First-principles data

crystal & space group & system & method & smallest eigenvalue of the HSE06 hole effective mass tensor [mₑ] & HSE06-calculated hole mass m_h along the highest-mass direction [mₑ] & assured valence-band density of states effective mass at the HSE06 level [mₑ] & p-type Fermi surface complexity factor calculated with the HSE06 hybrid functional & assured hole Fermi surface complexity factor (HSE06) & minimum vertical separation between the two highest valence bands near the VBM (HSE06) [eV] \\
\hline
Ag2MgSiTe4 & I-4 & carriers: holes & DFT-HSE06 & 0.48 & 0.71 & 0.61 & 1.0 & 1.0 & 0.04 \\
CdAsP & Pna21 & carriers: holes & DFT-HSE06 & 0.53 & 1.03 & 0.93 & 7.2 & 1.3 & 0.04 \\
calcite LuBO3 & R-3c & carriers: holes & DFT-HSE06 & 1.41 & 2.58 & 3.93 & 3.6 & 3.6 & 0.29 \\
Cd4TeSe3 & I-42m & carriers: holes & DFT-HSE06 & 0.69 & 0.70 & 1.02 & 1.8 & 1.8 & 0.00 \\